Computed values

Crystal  Case  Method  Remark  Energy barrier measured from the isolated adsorbed reactants [eV]
Al(CH<sub>3</sub>)<sub>3</sub>* + TaCl<sub>5</sub>* → Al(CH<sub>3</sub>)<sub>3</sub>Cl* + TaCl<sub>4</sub>* step on the (110) surface of Al<sub>3</sub>Ta with Al termination  -  r²SCAN+rVV10//rev-vdW-DF2  the same calculation in rev-vdW-DF2 missed its lab check; further bonds break past the saddle  0.63
reaction Mo(acac)2* + O* → Mo(acac)* + CH3C(O)2CHC(CH3)O* on Mo(321)  acac: acetylacetonate  optB88-vdW//rev-vdW-DF2  the same calculation in rev-vdW-DF2 missed its lab check; a much lower path may exist; only an estimate, as no saddle converged  2.37
reaction between adsorbed Rh(acac)2 and one oxygen adatom on Rh(211) yielding surface-bound Rh(CH<sub>3</sub>C(O)CHC(CH<sub>2</sub>)O)(acac) and OH species  acac: acetylacetonate  r²SCAN+rVV10//rev-vdW-DF2  the same calculation in rev-vdW-DF2 missed its lab check; the barrier may be too low, as DFT didn't follow the whole path; the slab's lower magnetic state isn't used  1.15
reaction of adsorbed cyclo[C(CHCH)CHCHCHCH] with adsorbed O to adsorbed cyclo[C(CHC)CHCHCHCH] and OH on Ru(0001)  -  RPBE//rev-vdW-DF2  -  1.47